Calculated properties

| Compound | Symmetry | Theory | Wannier exciton Bohr radius aX [angstrom] | Excitonic binding energy EB from the Mott–Wannier model [eV] |
|---|---|---|---|---|
| CdZnSe2 | R3m, #160 | the Wannier-Mott model (on r2SCAN's masses and permittivity) | 46.0 | 0.024 |
| NaLiTe | Pnma | the Wannier-Mott model (on r2SCAN's masses and permittivity) | 16.1 | 0.091 |
| Cu2HgBr2 | I4/mmm, #139 | the Wannier-Mott model (on r2SCAN's masses and permittivity) | 12.2 | 0.113 |
| chalcopyrite CuAlS2 | - | the Wannier-Mott model (on r2SCAN's masses and permittivity) | 14.2 | 0.085 |
| CuPt-ordered GaAlAs2 | - | the Wannier-Mott model (on r2SCAN's masses and permittivity) | 88.4 | 0.008 |
| Ac2GeCl2 | P-3m1, #164 | the Wannier-Mott model (on r2SCAN's masses and permittivity) | 17.4 | 0.050 |
| Li3RhH4 | Cmcm, #63 | the Wannier-Mott model (on r2SCAN's masses and permittivity) | 16.8 | 0.048 |
| Al3PS3 | Pmm2, #25 | the Wannier-Mott model (on r2SCAN's masses and permittivity) | 9.6 | 0.144 |
| TlH2SCl | Pmma | the Wannier-Mott model (on r2SCAN's masses and permittivity) | 9.4 | 0.218 |
| Cu2Ga2Se3S | C2, #5 | the Wannier-Mott model (on r2SCAN's masses and permittivity) | 60.9 | 0.013 |
| KBaInAs2 | Ima2, #46 | the Wannier-Mott model (on r2SCAN's masses and permittivity) | 8.3 | 0.118 |
| W2TcAsSe5 | Cm | the Wannier-Mott model (on r2SCAN's masses and permittivity) | 9.6 | 0.057 |